DFT results

gas-phase reaction GaEt3 + NH3 → GaEt2(NH2) + C2H6 by CCSD(T)//PBE0-D3(BJ) (remark: not checked against measurements; the barrier from the reactants' complex may be much higher) → ΔH^‡ at 298 K for one step, referenced to isolated reactants 68.1 kJ/mol
Sn on Ga's site near the interface of amorphous SiO2 on amorphous InGaZnO4 (model 2), 2.5 Å into the amorphous InGaZnO4 from interface 1 by HISS (remark: one site in one model; shallow levels aren't counted; includes a wider rearrangement of the stack) → thermodynamically stable charge state for all Fermi levels in the gap of amorphous InGaZnO4 1 e
NZr in #225, Ru on the N site (Ru_N), element-rich limits at μ_i = μ_i(pure element) or where a vacancy formation energy reaches zero, other compounds neglected by r2SCAN (remark: not checked against measurements) → dissolution energy of Ru from bulk Ru (Zr-rich) 3.58 eV, dissolution energy of Ru from bulk Ru (N-rich) 5.80 eV
elementary step CH3NH2* → CH2NH2* + H* at the Al/Ni-terminated (110) surface of NiAl by optB88-vdW//rev-vdW-DF2 (remark: not checked against measurements) → ΔE_r (each adsorbed species calculated separately) 0.71 eV